1. CdZn3O4 in P-4m2: MACE-MPA-0 (machine-learned potential) GH 32.33 GPa, Hill-averaged Young's modulus 88.67 GPa, elastic tensor component C11 176.4 GPa, elastic tensor component C12 63.81 GPa, elastic tensor component C13 103.2 GPa, elastic tensor component C33 139.5 GPa
2. MgMoMn2B4 in Pmmm: SevenNet-l3i5 (machine-learned potential) GH 92.33 GPa, Hill-averaged Young's modulus 237.3 GPa, Poisson's ratio from the Hill-averaged bulk and shear moduli 0.285, vL (polycrystal) 7.236 km/s, polycrystalline shear wave velocity 3.967 km/s, Debye characteristic temperature from elastic data 618.1 K
3. As2Au2K3Na in Pm, No. 6: PET-OMAD-S (machine-learned potential) GH 10.72 GPa, Hill-averaged Young's modulus 27.70 GPa, Poisson's ratio from the Hill-averaged bulk and shear moduli 0.292, vL (polycrystal) 2.645 km/s, polycrystalline shear wave velocity 1.433 km/s, Debye characteristic temperature from elastic data 158.3 K
4. C3NbWZr in P3m1, No. 156: MACE-MPA-0 (machine-learned potential) GH 164.3 GPa, Hill-averaged Young's modulus 423.4 GPa, elastic tensor component C11 525.2 GPa, elastic tensor component C12 198.1 GPa, elastic tensor component C13 258.1 GPa, elastic tensor component C33 534.0 GPa
5. CsKPdSi2 in P-6m2, No. 187: GGA-PBEsol GH 8.53 GPa, Hill-averaged Young's modulus 22.44 GPa, Poisson's ratio from the Hill-averaged bulk and shear moduli 0.316
6. CF2Sc2 in R-3m, No. 166: rev-vdW-DF2 GH 37.36 GPa, Hill-averaged Young's modulus 92.27 GPa, elastic tensor component C11 248.9 GPa, elastic tensor component C12 57.14 GPa, elastic tensor component C13 13.49 GPa
7. V2Cr3 in I4/mmm: PET-OMat-S (machine-learned potential) GH 64.88 GPa, Hill-averaged Young's modulus 176.7 GPa, elastic tensor component C11 376.9 GPa, elastic tensor component C12 132.3 GPa, elastic tensor component C13 132.3 GPa, elastic tensor component C33 371.8 GPa
8. BeCuGaTe3 in Cc, No. 9: MACE-MPA-0+D3(BJ) (machine-learned potential) GH 27.33 GPa, Hill-averaged Young's modulus 71.09 GPa, Poisson's ratio from the Hill-averaged bulk and shear moduli 0.301, vL (polycrystal) 4.091 km/s, polycrystalline shear wave velocity 2.184 km/s, Debye characteristic temperature from elastic data 247.2 K
9. CrCu2Se4Si in I-42m, No. 121: PET-OMat-S (machine-learned potential) GH 18.53 GPa, Hill-averaged Young's modulus 50.41 GPa, elastic tensor component C11 79.75 GPa, elastic tensor component C12 55.02 GPa, elastic tensor component C13 52.56 GPa, elastic tensor component C33 66.87 GPa
10. N3ScTi2 in P-3m1, No. 164: PET-OMAD-S (machine-learned potential) GH 176.4 GPa, Hill-averaged Young's modulus 424.3 GPa, elastic tensor component C11 457.9 GPa, elastic tensor component C12 110.7 GPa, elastic tensor component C13 139.3 GPa, elastic tensor component C33 448.6 GPa
11. Co3Cu4IrTe8 in R-3m, No. 166: SevenNet-l3i5 (machine-learned potential) GH 19.14 GPa, Hill-averaged Young's modulus 52.59 GPa, elastic tensor component C11 79.20 GPa, elastic tensor component C12 40.82 GPa, elastic tensor component C13 66.90 GPa, elastic tensor component C33 205.3 GPa
12. Co4Pd5 in I4/mmm, No. 139: EAM (force field) GH 62.45 GPa, Hill-averaged Young's modulus 169.3 GPa, elastic tensor component C11 298.4 GPa, elastic tensor component C12 114.9 GPa, elastic tensor component C13 171.4 GPa, elastic tensor component C33 245.1 GPa
13. AlCo2Sn2 in P-3m1, No. 164: MACE-MPA-0 (machine-learned potential) GH 60.09 GPa, Hill-averaged Young's modulus 156.4 GPa, elastic tensor component C11 204.6 GPa, elastic tensor component C12 99.67 GPa, elastic tensor component C13 85.19 GPa, elastic tensor component C33 232.2 GPa
14. Ti2FePt9 in P4/mmm: EAM (force field) (remark: not the ground state) GH 57.39 GPa, Hill-averaged Young's modulus 159.4 GPa, elastic tensor component C11 300.5 GPa, elastic tensor component C12 220.2 GPa, elastic tensor component C13 212.3 GPa, elastic tensor component C33 270.0 GPa
15. NaHF2 in R-3m: DFT-LDA GH 9.84 GPa, Hill-averaged Young's modulus 27.46 GPa, Poisson's ratio from the Hill-averaged bulk and shear moduli 0.395, vL (polycrystal) 4.929 km/s, polycrystalline shear wave velocity 2.051 km/s
16. BiCa2LaO6 in C2/m, No. 12: SevenNet-0 (machine-learned potential) GH 43.72 GPa, Hill-averaged Young's modulus 115.2 GPa, Poisson's ratio from the Hill-averaged bulk and shear moduli 0.317, vL (polycrystal) 5.414 km/s, polycrystalline shear wave velocity 2.800 km/s, Debye characteristic temperature from elastic data 373.4 K
17. CaLi4P2 in Cmmm, No. 65: PET-MAD-S 1.6 (machine-learned potential) GH 26.35 GPa, Hill-averaged Young's modulus 62.99 GPa, Poisson's ratio from the Hill-averaged bulk and shear moduli 0.195, vL (polycrystal) 6.436 km/s, polycrystalline shear wave velocity 3.962 km/s, Debye characteristic temperature from elastic data 493.5 K
18. Co3Mo2Si4 in Imm2, No. 44: MACE-MPA-0 (machine-learned potential) GH 76.96 GPa, Hill-averaged Young's modulus 204.7 GPa, Poisson's ratio from the Hill-averaged bulk and shear moduli 0.330, vL (polycrystal) 6.920 km/s, polycrystalline shear wave velocity 3.484 km/s, Debye characteristic temperature from elastic data 482.6 K
19. Y3O2 in R-3m: r²SCAN GH 52.77 GPa, Hill-averaged Young's modulus 133.8 GPa, elastic tensor component C11 176.9 GPa, elastic tensor component C12 64.78 GPa, elastic tensor component C13 55.38 GPa, elastic tensor component C33 162.2 GPa
20. O6SiSnZn2 in R3, No. 146: rigid-ion Morse (force field) GH 95.93 GPa, Hill-averaged Young's modulus 250.9 GPa, elastic tensor component C11 372.5 GPa, elastic tensor component C12 146.9 GPa, elastic tensor component C13 135.5 GPa, elastic tensor component C33 378.9 GPa
21. InAlPSb in P-4m2, on the lattice of GaAlPSb: PET-OMAD-S (machine-learned potential) GH 21.14 GPa, Hill-averaged Young's modulus 58.93 GPa, elastic tensor component C11 133.8 GPa, elastic tensor component C12 62.27 GPa, elastic tensor component C13 81.72 GPa, elastic tensor component C33 110.8 GPa
22. Gd2NiZn3 in Pmm2, No. 25: MACE-MPA-0 (machine-learned potential) GH 22.45 GPa, Hill-averaged Young's modulus 59.98 GPa, Poisson's ratio from the Hill-averaged bulk and shear moduli 0.336, vL (polycrystal) 3.419 km/s, polycrystalline shear wave velocity 1.700 km/s, Debye characteristic temperature from elastic data 208.3 K
23. Ir7Sb in Fm-3m, No. 225: PET-OMat-S (machine-learned potential) GH 153.8 GPa, Hill-averaged Young's modulus 393.7 GPa, elastic tensor component C11 446.2 GPa, elastic tensor component C12 223.8 GPa, elastic tensor component C44 191.2 GPa, Poisson's ratio from the Hill-averaged bulk and shear moduli 0.280
24. Co3FeSc4 in P4/mmm, No. 123: SevenNet-l3i5 (machine-learned potential) GH 25.32 GPa, Hill-averaged Young's modulus 70.82 GPa, elastic tensor component C11 176.3 GPa, elastic tensor component C12 87.24 GPa, elastic tensor component C13 85.30 GPa, elastic tensor component C33 178.6 GPa
25. Cl6InSc in C2, No. 5: PET-OMat-S+D3(BJ) (machine-learned potential) GH 7.93 GPa, Hill-averaged Young's modulus 20.24 GPa, Poisson's ratio from the Hill-averaged bulk and shear moduli 0.276
26. CaFeOS in Cmc21: MACE-MPA-0 (machine-learned potential) GH 22.46 GPa, Hill-averaged Young's modulus 58.96 GPa, Γ-point frequency of the computational cell's topmost phonon branch 478.5 cm^-1, Poisson's ratio from the Hill-averaged bulk and shear moduli 0.312, vL (polycrystal) 5.082 km/s, polycrystalline shear wave velocity 2.654 km/s
27. Al2CoFeIr2Mn2 in P-4m2, No. 115: PET-OMat-S (machine-learned potential) GH 94.81 GPa, Hill-averaged Young's modulus 245.2 GPa, elastic tensor component C11 349.5 GPa, elastic tensor component C12 81.98 GPa, elastic tensor component C13 159.3 GPa, elastic tensor component C33 275.0 GPa
28. Al5Pt4Ta in P4/mmm, No. 123: PET-OMat-S (machine-learned potential) GH 36.00 GPa, Hill-averaged Young's modulus 101.0 GPa, elastic tensor component C11 189.6 GPa, elastic tensor component C12 166.1 GPa, elastic tensor component C13 166.2 GPa, elastic tensor component C33 189.2 GPa
29. GeLaNi2Sb in P4/nmm, No. 129: PET-OMat-S (machine-learned potential) GH 33.24 GPa, Hill-averaged Young's modulus 90.03 GPa, elastic tensor component C11 172.4 GPa, elastic tensor component C12 60.19 GPa, elastic tensor component C13 75.62 GPa, elastic tensor component C33 157.7 GPa
30. GaIn3P2Sb2 in Pm, No. 6: MACE-MPA-0 (machine-learned potential) GH 19.49 GPa, Hill-averaged Young's modulus 51.35 GPa, Poisson's ratio from the Hill-averaged bulk and shear moduli 0.317, HV (empirical estimate) 2.944 GPa, vL (polycrystal) 3.817 km/s, polycrystalline shear wave velocity 1.975 km/s
31. Co4NiRu in P-6m2, No. 187: MACE-MPA-0 (machine-learned potential) GH 103.3 GPa, Hill-averaged Young's modulus 266.0 GPa, elastic tensor component C11 366.2 GPa, elastic tensor component C12 159.2 GPa, elastic tensor component C13 107.7 GPa, elastic tensor component C33 397.3 GPa
32. Ge3Nb2SiV6 in C2, No. 5: MACE-MPA-0 (machine-learned potential) GH 80.86 GPa, Hill-averaged Young's modulus 208.7 GPa, Poisson's ratio from the Hill-averaged bulk and shear moduli 0.291, vL (polycrystal) 6.284 km/s, polycrystalline shear wave velocity 3.413 km/s, Debye characteristic temperature from elastic data 462.8 K